Simulation summary

MgNb<sub>2</sub>O<sub>6</sub> (magnesium niobate) (C2/m, #12) by r2SCAN meta-GGA -> direction-averaged hole mass m<sub>h</sub> (harmonic mean) 2.383 m₀, VRH shear modulus G 50.31 GPa, polycrystalline Young's modulus (Hill) 131.8 GPa, Hill-averaged Poisson ratio 0.310, longitudinal acoustic velocity (polycrystalline average) 6.332 km s⁻¹
Sr<sub>2</sub>PtH<sub>4</sub> (I4/mmm, #139), +2% biaxial strain in the (001) plane by N12-SX -> mean atomic volume 15.3 Å^3/atom
ordered Si<sub>0.5</sub>Ge<sub>0.5</sub> (P3m1, #156), at 6 GPa by B3LYP -> mean atomic volume 20.7 Å^3/atom
Na2In2Se3Te (C2) by MS2 (remark: doubtful: it includes the strain energy of another functional's geometry) -> E<sub>f</sub> -0.80 eV per atom
PdCuGa<sub>2</sub> (P4/mmm, #123), on the lattice of PdCuAl2 by HSE06 hybrid DFT -> calculated band gap 0.00 eV
La<sub>2</sub>B<sub>3</sub>C (Imm2, #44) by r2SCAN meta-GGA -> mean density of states in a window of roughly ±0.2 eV centred on E<sub>F</sub> 0.330 states/eV per atom
D022 WNi<sub>3</sub> by GGA-PBEsol (remark: without LO-TO splitting) -> highest Γ-point phonon frequency 269 cm⁻¹
HfNb<sub>2</sub> (Cmcm, #63), on the lattice of TiNb2 by DFT-LDA -> mean density of states in a window of roughly ±0.2 eV centred on E<sub>F</sub> 1.174 states/eV per atom
TaCo<sub>2</sub>B<sub>2</sub> (I4/mmm, #139), -2.25% biaxial strain in the (110) plane by revTPSS -> mean density of states in a window of roughly ±0.2 eV centred on E<sub>F</sub> 0.496 states/eV per atom
Nb<sub>5</sub>V (C2/m, #12) by GGA-PBEsol -> mean density of states in a window of roughly ±0.2 eV centred on E<sub>F</sub> 1.515 states/eV per atom
Cd<sub>2</sub>Si<sub>2</sub>PSbAs<sub>2</sub> (C2, #5) by r2SCAN+D4+SOC -> mean atomic volume 24.4 Å^3/atom
B27 titanium monosilicide, +1% biaxial strain in the (001) plane, other dimensions held by r2SCAN+D3(BJ) -> calculated band gap 0.00 eV; vs observed: unstrained TiSi (Pnma): band gap = 0 eV (metallic, no gap)
ScHfN2 (R-3m) by HSE06 hybrid DFT (remark: without LO-TO splitting) -> highest Γ-point phonon frequency 600 cm⁻¹
VLiCsKTe4 (I-4) by GGA-PBEsol (remark: without LO-TO splitting) -> highest Γ-point phonon frequency 320 cm⁻¹
SrPb<sub>2</sub>SnTe<sub>4</sub> (P4/mmm, #123) by GGA-PBEsol -> E<sub>f</sub> -0.67 eV per atom
Ta<sub>2</sub>TiGeSi<sub>5</sub> (C2, #5) by rVV10 -> mean density of states in a window of roughly ±0.2 eV centred on E<sub>F</sub> 0.249 states/eV per atom
MnPt<sub>3</sub>O<sub>6</sub> (Cmmm, #65) by PBEsol+SOC (remark: not the ground state) -> mean density of states in a window of roughly ±0.4 eV centred on E<sub>F</sub> 0.230 states/eV per atom, largest atomic spin magnetic moment 4.382 μ_B, largest orbital moment magnitude on any atom 0.018 μ_B
CaIr<sub>2</sub>SiGe (I4mm, #107) by SevenNet-l3i5 (machine-learned potential) -> VRH shear modulus G 50.05 GPa, polycrystalline Young's modulus (Hill) 132.4 GPa, c<sub>11</sub> 221.8 GPa, c<sub>12</sub> 110.1 GPa, c<sub>13</sub> 81.37 GPa, c<sub>33</sub> 157.7 GPa
MnPd2In (Fm-3m) by r2SCAN meta-GGA (remark: without LO-TO splitting) -> highest Γ-point phonon frequency 183 cm⁻¹
Ca<sub>2</sub>PdNiZn (Imm2, #44), +3% biaxial strain in the (001) plane by HSE06 hybrid DFT -> mean atomic volume 21.3 Å^3/atom
RhPd3 (I4/mmm) by DFT-LDA -> mean density of states in a window of roughly ±0.2 eV centred on E<sub>F</sub> 2.169 states/eV per atom, ⟨v<sub>F</sub>⟩ 2.439 10⁵ m/s, largest atomic spin magnetic moment 0.000 μ_B
Al4P3Sb (Amm2) by LC-ωPBE -> mean atomic volume 21.9 Å^3/atom
Zn<sub>3</sub>SiAl (P6<sub>3</sub>mc, #186) by PET-OMat-S (machine-learned potential) (remark: doubtful: it relaxed to a cell whose proportions differ from the given one's by over 8%) -> c<sub>11</sub> 84.69 GPa, c<sub>12</sub> 86.40 GPa, c<sub>13</sub> 53.00 GPa, c<sub>33</sub> 92.95 GPa, c<sub>44</sub> 6.66 GPa
LiScAuIn (F-43m, #216) by r2SCAN meta-GGA -> electron effective mass 0.69 m₀
AcF2I (P-3m1) by rVV10 -> mean atomic volume 24.4 Å^3/atom
Ta<sub>2</sub>WIr (Fm-3m, #225) by HSE06 hybrid DFT -> K<sub>0</sub> 284 GPa
Re<sub>2</sub>CoGa (F-43m, #216) by SevenNet-l3i5 (machine-learned potential) -> mean atomic volume 14.0 Å^3/atom
Cd<sub>3</sub>BiBr<sub>2</sub>Cl (Pm, #6) by sX-LDA -> calculated E<sub>g</sub>^dir 0.289 eV
Sn2Bi2Te5 (Cm) by r2SCAN+SOC -> E<sub>f</sub> -0.19 eV per atom
MgAu2S4 (I41/a) by r2SCAN meta-GGA -> density 6.689 g/cm3, mean NN distance 2.395 Å, a-axis length 6.708 Å, c 12.06 Å, ⟨d⟩ from the S site to its 3 NNs 2.459 Å
AuInGe2O6 (R3) by SevenNet-0 (machine-learned potential) (remark: without LO-TO splitting) -> highest Γ-point phonon frequency 647 cm⁻¹
CuSiBiS (R3m, #160) by PET-OMAD-S (machine-learned potential) -> K<sub>0</sub> 56 GPa